NiPY₂ (Amm2)
functional: DFT (r2SCAN)
volumetric mass density: 5.466 g/cm3
average nearest-neighbor distance: 2.676 Å
a-axis lattice constant: 3.978 Å
unit cell dimension b: 3.912 Å
lattice constant c: 10.44 Å
average distance from the Y site to its 13 nearest neighbors: 3.229 Å

Br₆PdPt (R-3)
functional: DFT (r2SCAN)
remark: doubtful: two programs disagree under PBEsol
volumetric mass density: 6.319 g/cm3

Al8As7Sb (P-4m2)
functional: DFT (r2SCAN)
volumetric mass density: 3.784 g/cm3
average nearest-neighbor distance: 2.469 Å
a-axis lattice constant: 8.124 Å
lattice constant c: 5.731 Å
average distance from the Al site to its 4 nearest neighbors: 2.487 Å

Nb2SnSe6 (P-3m1)
functional: r²SCAN+D3(BJ)
volumetric mass density: 6.145 g/cm3
average nearest-neighbor distance: 2.633 Å
a-axis lattice constant: 3.612 Å
lattice constant c: 18.61 Å
average distance from the Nb site to its 6 nearest neighbors: 2.622 Å

ZnCo2Ga (Fm-3m)
functional: DFT (r2SCAN)
volumetric mass density: 9.206 g/cm3
average nearest-neighbor distance: 2.456 Å
a-axis lattice constant: 5.672 Å
average distance from the Zn site to its 8 nearest neighbors: 2.456 Å

MoSe₆TaTi (P3m1)
functional: r²SCAN+rVV10
volumetric mass density: 6.868 g/cm3
average nearest-neighbor distance: 2.560 Å
a-axis lattice constant: 3.458 Å
lattice constant c: 18.64 Å
average distance from the Mo site to its 6 nearest neighbors: 2.562 Å

Ga4NP3 (P3m1)
functional: DFT (r2SCAN)
volumetric mass density: 4.458 g/cm3
average nearest-neighbor distance: 2.203 Å
a-axis lattice constant: 3.696 Å
lattice constant c: 12.14 Å
mean first-shell distance at the Ga site: 2.262 Å

AlIn2Ga2As5 (Cm)
functional: DFT (r2SCAN)
volumetric mass density: 5.135 g/cm3
average nearest-neighbor distance: 2.492 Å
a-axis lattice constant: 21.44 Å
unit cell dimension b: 4.125 Å
lattice constant c: 5.858 Å
lattice angle β of the conventional cell: 105.8 °

In₂NbO₈V (P2)
functional: DFT (r2SCAN)
volumetric mass density: 5.985 g/cm3
average nearest-neighbor distance: 1.897 Å
a-axis lattice constant: 4.809 Å
unit cell dimension b: 5.729 Å
lattice constant c: 5.052 Å
lattice angle β of the conventional cell: 91.64 °

BeLiP (P6₃/mmc)
functional: DFT (r2SCAN)
volumetric mass density: 1.850 g/cm3
average nearest-neighbor distance: 2.325 Å
a-axis lattice constant: 3.619 Å
lattice constant c: 7.424 Å
average distance from the P site to its 3 nearest neighbors: 2.090 Å
observed: BeLiP (anti-PbFCl type, P4/nmm): density = 1.98 g/cm³

CsTlSnF6 (P312)
functional: DFT (r2SCAN)
volumetric mass density: 4.497 g/cm3
average nearest-neighbor distance: 2.183 Å
a-axis lattice constant: 6.580 Å
average distance from the Sn site to its 6 nearest neighbors: 1.980 Å

PbSe₂Te₃Zn₄ (R3m)
functional: hybrid DFT (HSE06)
volumetric mass density: 5.641 g/cm3
average nearest-neighbor distance: 2.603 Å
a-axis lattice constant: 4.301 Å
lattice constant c: 55.65 Å
average distance from the Pb site to its 4 nearest neighbors: 3.000 Å

Ag₃AuCsRbSb₂ (Cm)
functional: DFT (r2SCAN)
volumetric mass density: 5.401 g/cm3
average nearest-neighbor distance: 2.927 Å
a-axis lattice constant: 17.98 Å
unit cell dimension b: 5.858 Å
lattice constant c: 5.911 Å
lattice angle β of the conventional cell: 103.9 °

LuNbS2O2 (C2)
functional: DFT (r2SCAN)
volumetric mass density: 5.976 g/cm3
average nearest-neighbor distance: 2.163 Å
a-axis lattice constant: 7.978 Å
unit cell dimension b: 12.52 Å
lattice constant c: 5.401 Å
lattice angle β of the conventional cell: 131.4 °

CMoN₅Ti₅ (P3m1)
functional: DFT (r2SCAN)
volumetric mass density: 5.971 g/cm3
average nearest-neighbor distance: 2.115 Å
a-axis lattice constant: 3.003 Å
lattice constant c: 14.86 Å
average distance from the Mo site to its 6 nearest neighbors: 2.185 Å

Gd₃O₁₂Sc₃Te (R3)
functional: DFT (PBEsol)
volumetric mass density: 6.442 g/cm3
average nearest-neighbor distance: 2.040 Å
a-axis lattice constant: 9.546 Å
lattice constant c: 9.075 Å
average distance from Gd to its 7 nearest neighbors: 2.339 Å
average distance from Sc to its 7 nearest neighbors: 2.234 Å